Computed values

We ran RPBE on rev-vdW-DF2 geometries on single Sn atom on freestanding pristine monolayer TaS2 in the 1H phase (remark: the same calculation in r2SCAN+rVV10 missed its lab check) and found that its binding energy (at its deepest site, against the free atom, positive if bound) is 3.11 eV and its energy relative to the free atom (at the transition state for passing through) is 2.85 eV.

We ran scalar-relativistic r2SCAN on a free pair of neutral silicon and lanthanum atoms (lowest-energy electronic solution found, vs. two non-interacting atoms) (remark: not checked against measurements) and found that its interaction energy (0.6 Å apart) is 822.6 eV, its interaction energy (0.7 Å apart) is 493.7 eV, its interaction energy (0.8 Å apart) is 310.9 eV and its interaction energy (0.9 Å apart) is 208.2 eV.

We ran optB88-vdW//rev-vdW-DF2 on orthorhombic Ni-Al compound Ni5Al3 (Cmmm, No. 65) (remark: not checked against measurements) and found that its harmonic free energy of formation at 200 °C is -0.561 eV/atom, its harmonic free energy of formation at 300 °C is -0.559 eV/atom and its harmonic free energy of formation at 400 °C is -0.557 eV/atom.

We ran transition-state theory on rev-vdW-DF2//r2SCAN+rVV10 (no better than guessing on published processes) on the initial uptake of HfCl4 after the inhibitor thiophene (100 Pa; a full layer wherever it stays) on pristine W(110) compared with an amorphous Si3N4 surface carrying 4.3 NH2 and 4.3 NH groups per nm² (precursor partial pressure 10 Pa) (remark: this method missed its lab check on sticking probabilities; first steps on ideal surfaces, not a film's selectivity; one patch of a glass that a learned potential made; the limits are for a further step that takes 1 s or no time; the slab has a lower form; this approach missed its lab check on selectivity; uptake on Si3N4 may be too high; uptake on W(110) is rough) and found that its lower limit of log10 of the uptake rate on W(110) over that on Si3N4 (150 °C) is -13.4, its lower limit of log10 of the uptake rate on W(110) over that on Si3N4 (250 °C) is -14.2, its lower limit of log10 of the uptake rate on W(110) over that on Si3N4 (350 °C) is -14.8, its upper limit of log10 of the uptake rate on W(110) over that on Si3N4 (150 °C) is -0.6, its upper limit of log10 of the uptake rate on W(110) over that on Si3N4 (250 °C) is -1.2 and its upper limit of log10 of the uptake rate on W(110) over that on Si3N4 (350 °C) is -1.7.

When gaseous WO2F is calculated with PBE0-D3(BJ), the W-F distance (centre to ligand) is 1.859 Å, the W-O distance (centre to ligand) is 1.693 Å, the intrinsic atomic orbital charge on the central W is 1.68 e and the Bader charge on the central W is 2.46 e.

We ran HSE06+rVV10 on r2SCAN+rVV10 geometries on an isolated Zn atom on unsupported graphene with a carbon divacancy (remark: the same calculation in r2SCAN+rVV10 missed its lab check) and found that its binding energy (at its deepest site, against the free atom, positive if bound) is 2.90 eV, its energy relative to the free atom (at the transition state for passing through) is 0.28 eV, its energy relative to an adatom on the pristine sheet (at its deepest site) is -2.75 eV and its energy relative to an adatom on the pristine sheet (at the transition state for passing through) is 0.44 eV.

When a C atom (bonded to O and Mo; one of 3 alike) of intact adsorbed Mo(CO)6 on bare RuAl(110) (coverage 1.00 per nm²) is calculated with PBEsol ΔSCF on r2SCAN+rVV10 geometries (remark: its lab check passed, but had no case like this; at best metastable, as a reacted form is lower), the core-level C 1s binding energy (from the Fermi level, calibrated to one measured line) is 285.95 eV.

We ran harmonic transition-state theory on optB88-vdW//rev-vdW-DF2 on the surface reaction RhH(CO)3_ads → RhH(CO)2_ads + CO_ads over Rh(111) (remark: the same calculation in rev-vdW-DF2 missed its lab check on barriers) and found that its log10 of the forward rate constant in s⁻¹ (200 °C) is 10.9, its log10 of the forward rate constant in s⁻¹ (300 °C) is 11.3, its log10 of the forward rate constant in s⁻¹ (400 °C) is 11.5 and its log10 of the backward rate constant in s⁻¹ (300 °C, per site at unit coverages) is 8.6.